MoAs2 (molybdenum arsenide) (C2/m, No. 12) was studied in r²SCAN, where its Mo-4d N(E_F) per eV per Mo atom equals 0.59, its As-4s N(E_F) per eV per As atom equals 0.027 and its As-4p N(E_F) per eV per As atom equals 0.13.
Within r²SCAN, PrNi4Cd (F-43m) is found to have a Pr-5d N(E_F) per eV per Pr atom of 0.19, a Ni-3d N(E_F) per eV per Ni atom of 0.53 and a Cd-4d N(E_F) per eV per Cd atom of 0.003.
BaCa2Ag4 intermetallic (Immm, No. 71) was studied in r²SCAN, where its Ba-5d N(E_F) per eV per Ba atom equals 0.60, its Ca-3d N(E_F) per eV per Ca atom equals 0.41 and its Ag-4d N(E_F) per eV per Ag atom equals 0.024.
PtF6 (platinum fluoride) (Pnma, No. 62) was studied in r2SCAN+rVV10, where its Pt-5d N(E_F) per eV per Pt atom equals 2.44 and its F-2p N(E_F) per eV per F atom equals 0.61.
Ni15IrZn4 intermetallic (P4/mmm, No. 123) was studied in r²SCAN, where its Ni-3d N(E_F) per eV per Ni atom equals 0.72, its Ir-5d N(E_F) per eV per Ir atom equals 0.88 and its Zn-3d N(E_F) per eV per Zn atom equals 0.018.
Pd5AuTe (palladium gold telluride) (P4/mmm, No. 123) was studied in r²SCAN, where its Pd-4d N(E_F) per eV per Pd atom equals 0.36, its Au-5d N(E_F) per eV per Au atom equals 0.28, its Te-5s N(E_F) per eV per Te atom equals 0.053 and its Te-5p N(E_F) per eV per Te atom equals 0.54.
CrMnRhGa intermetallic (F-43m, No. 216) was studied in r²SCAN, where its Cr-3d N(E_F) per eV per Cr atom equals 0.62, its Mn-3d N(E_F) per eV per Mn atom equals 0.18, its Rh-4d N(E_F) per eV per Rh atom equals 0.26, its Ga-4s N(E_F) per eV per Ga atom equals 0.028 and its Ga-4p N(E_F) per eV per Ga atom equals 0.25.
Within r2SCAN+rVV10, Cs2AgCrS4 (cesium silver chromium sulfide) (Fddd, No. 70) is found to have an Ag-4d N(E_F) per eV per Ag atom of 0.11, a Cr-3d N(E_F) per eV per Cr atom of 1.89 and a S-3p N(E_F) per eV per S atom of 0.52.
ScHf intermetallic (R-3m, No. 166) was studied in r²SCAN, where its Sc-3d N(E_F) per eV per Sc atom equals 0.80 and its Hf-5d N(E_F) per eV per Hf atom equals 0.98.
Sc4C2Se (Cmcm, No. 63) was studied in r²SCAN, where its Sc-3d N(E_F) per eV per Sc atom equals 0.56, its C-2p N(E_F) per eV per C atom equals 0.053 and its Se-4p N(E_F) per eV per Se atom equals 0.017.
Within r²SCAN, CaIn8 intermetallic (I4/mmm, No. 139) is found to have a Ca-3d N(E_F) per eV per Ca atom of 0.28, an In-5s N(E_F) per eV per In atom of 0.12 and an In-5p N(E_F) per eV per In atom of 0.29.
Ti2CrNi intermetallic (Fm-3m, No. 225) was studied in r²SCAN, where its Ti-3d N(E_F) per eV per Ti atom equals 0.40, its Cr-3d N(E_F) per eV per Cr atom equals 0.51 and its Ni-3d N(E_F) per eV per Ni atom equals 0.45.
RhPdCuSn intermetallic (F-43m, No. 216) was studied in r²SCAN, where its Rh-4d N(E_F) per eV per Rh atom equals 0.97, its Pd-4d N(E_F) per eV per Pd atom equals 0.38, its Cu-3d N(E_F) per eV per Cu atom equals 0.11, its Sn-5s N(E_F) per eV per Sn atom equals 0.044 and its Sn-5p N(E_F) per eV per Sn atom equals 0.51.
Within r²SCAN, Zr6TiSb2 (P-62m) is found to have a Zr-4d N(E_F) per eV per Zr atom of 0.57, a Ti-3d N(E_F) per eV per Ti atom of 0.63, a Sb-5s N(E_F) per eV per Sb atom of 0.003 and a Sb-5p N(E_F) per eV per Sb atom of 0.060.
Within r²SCAN, CoRhIr (Imm2) is found to have a Co-3d N(E_F) per eV per Co atom of 1.30, a Rh-4d N(E_F) per eV per Rh atom of 1.15 and an Ir-5d N(E_F) per eV per Ir atom of 1.10.
YAu2Ge (Cmcm) was studied in r²SCAN, where its Y-4d N(E_F) per eV per Y atom equals 0.49, its Au-5d N(E_F) per eV per Au atom equals 0.13, its Ge-4s N(E_F) per eV per Ge atom equals 0.037 and its Ge-4p N(E_F) per eV per Ge atom equals 0.52.